Simulation summary

r²SCAN on r²SCAN+rVV10 geometries run on clean (100) surface of TiN, Cl atom (in AlCl2; bonded to Al, and to Ti of the surface; one of 2 alike) of the adsorbed product of the step AlCl3 → AlCl2* + Cl*, θ = 0.86 nm⁻² (remark: the product may have lower forms) finished: net Bader charge of the chlorine atom in the ground state = -0.81 e, final-state partial charge on Cl from Bader analysis, including the charge of the core hole = -0.10 e, Bader electrons gained by the adsorbate upon core-hole creation (overestimates the charge transfer) = 0.61, range (max − min) of Cl 2p3/2 shifts over like atoms in the initial-state approximation = 0.06 eV